* BaLiSi (P63/mmc): r2SCAN meta-GGA formation energy -0.22 eV/atom
* AlCu2Nb (P6_3/mmc): DFT-LDA (remark: doubtful: it includes the strain energy of another functional's geometry) formation energy -0.11 eV/atom